{"compound": "CoIrRu", "space_group": "I4mm, #107", "system": "In replacing Ru, 1 of 9 replaced", "method": "r2SCAN meta-GGA", "substitutional energy [eV]": 0.30}
{"compound": "ZnLa3O6", "space_group": "Cmc21, #36", "system": "Ga replacing Zn, 1 of 4 replaced", "method": "r2SCAN+SOC", "substitutional energy [eV]": -3.26}
{"compound": "calcium metagermanate perovskite", "space_group": "Pnma, #62", "system": "Pt replacing Ca, 1 of 8 replaced", "method": "HSE06 hybrid DFT", "substitutional energy [eV]": 8.20}
{"compound": "CuO (copper(II) oxide)", "space_group": "P42/mmc, #131", "system": "Br replacing O, 1 of 16 replaced", "method": "SevenNet-l3i5 (machine-learned potential)", "substitutional energy [eV]": 2.18}